cubic SrSe(100) grown on cubic Sc2O3(100) by r2SCAN+rVV10 => W_sep 1.21 J/m2, shortest nearest-neighbour distance across the interface 2.38 Å, interfacial dipole energy 1.13 eV
rhombohedral Sb2Te3(0001) grown on trigonal Ge2Sb2Te5(0001) by r2SCAN+rVV10 => W_sep 0.34 J/m2, shortest nearest-neighbour distance across the interface 3.89 Å, interfacial dipole energy 0.02 eV
cubic Rb2Se(110) grown on orthorhombic BiInO3(100) by r2SCAN+rVV10 => W_sep 0.81 J/m2, shortest nearest-neighbour distance across the interface 2.67 Å, interfacial dipole energy -2.31 eV
Mg(0001) on CoSi2(111) by r2SCAN+rVV10 (remark: this method failed its lab check) => W_sep 2.21 J/m2, interfacial work of adhesion (bounded above by 2γ of the metal) 1.33 J/m2, angle of contact 0 degrees
cubic VIr3(110) grown on monoclinic Cu2GeS3(010) by r2SCAN+rVV10 (remark: this method failed a lab check: work of separation) => W_sep 3.22 J/m2
hexagonal GaN(11-20) grown on hexagonal InN(10-10) by r2SCAN+rVV10 => W_sep 1.83 J/m2, shortest nearest-neighbour distance across the interface 1.55 Å, interfacial dipole energy 0.10 eV
cubic InSb(110) grown on orthorhombic LiC(101) by r2SCAN+rVV10 => W_sep 0.19 J/m2, shortest nearest-neighbour distance across the interface 2.97 Å, interfacial dipole energy -0.01 eV
tetragonal AlGaAs2(112) [zincblende (110)] grown on tetragonal CdSnP2(110), lattice match 3 by r2SCAN+rVV10 => W_sep 1.73 J/m2, smallest atom-to-atom distance between the two slabs 2.34 Å, dipole at the interface 0.03 eV
cubic HfRu(110) grown on orthorhombic BeSiN2(010) by r2SCAN+rVV10 (remark: this method failed a lab check: work of separation) => W_sep 2.94 J/m2
Ag(001) on RuO2(110) by r2SCAN+rVV10 => W_sep 1.50 J/m2, interfacial work of adhesion (bounded above by 2γ of the metal) 1.50 J/m2, angle of contact 81 degrees, vertical distance across the interface 1.63 Å
tetragonal MgGeAs2(110) grown on tetragonal InGaP2(112) [zincblende (110)] by r2SCAN+rVV10 => W_sep 1.64 J/m2, smallest atom-to-atom distance between the two slabs 2.36 Å, dipole at the interface -0.24 eV
cubic Rh2P(110) grown on cubic HoTl(110) by r2SCAN+rVV10 => W_sep 3.29 J/m2, shortest nearest-neighbour distance across the interface 2.89 Å, work function difference (film minus the substrate) 1.14 eV
cubic MgAg(100) grown on rhombohedral Ni3Se2(10-11) by r2SCAN+rVV10 => W_sep 1.48 J/m2, shortest nearest-neighbour distance across the interface 2.51 Å, work function difference (film minus the substrate) -1.09 eV
I4/mcm Ta2B(101) on I41/amd ScVO4(101) by r2SCAN+rVV10 (remark: this method failed a lab check: work of separation) => W_sep 2.46 J/m2
orthorhombic Ge2ON2(110) grown on HfO2(210) (Pca21) by r2SCAN+rVV10 => W_sep 2.18 J/m2, shortest nearest-neighbour distance across the interface 1.76 Å, interfacial dipole energy 0.07 eV
hexagonal LaZn5(10-10) grown on tetragonal CuAlTe2(001) by r2SCAN+rVV10 (remark: this method failed a lab check: work of separation) => W_sep 1.63 J/m2
orthorhombic Cu2GeTe3(010) grown on monoclinic TiS3(001) by r2SCAN+rVV10 (remark: this method failed a lab check: work of separation) => W_sep 0.27 J/m2
P63/mmc AuSn(10-11) on Pnma HfSi(001) by r2SCAN+rVV10 => W_sep 2.27 J/m2, shortest nearest-neighbour distance across the interface 2.40 Å, work function difference (film minus the substrate) 0.86 eV
hexagonal Cr2AlC(0001) grown on trigonal GeO2(10-11) by r2SCAN+rVV10 (remark: this method failed a lab check: work of separation) => W_sep 2.83 J/m2
cubic TaIr3(100) grown on cubic NaCl(100) by r2SCAN+rVV10 (remark: this method failed a lab check: work of separation) => W_sep 0.98 J/m2
Pb(001) on Ta-terminated tungsten carbide-type TaN(10−12) by r2SCAN+rVV10 => W_sep 2.16 J/m2, interfacial work of adhesion (bounded above by 2γ of the metal) 0.93 J/m2, angle of contact 0 degrees, vertical distance across the interface 2.15 Å
tetragonal Ti5Si4(101) grown on cubic Ir(110) by r2SCAN+rVV10 => W_sep 5.79 J/m2, shortest nearest-neighbour distance across the interface 2.31 Å, work function difference (film minus the substrate) -0.58 eV
I4/mmm Sr4As2O(001) on Pca21 HfO2(100) by r2SCAN+rVV10 => W_sep 1.27 J/m2, shortest nearest-neighbour distance across the interface 2.52 Å, interfacial dipole energy -1.48 eV
monoclinic InGa3N4(010) [wurtzite (11-20)] grown on tetragonal ZnGeP2(100) by r2SCAN+rVV10 => W_sep 1.64 J/m2, shortest nearest-neighbour distance across the interface 1.91 Å, interfacial dipole energy 0.21 eV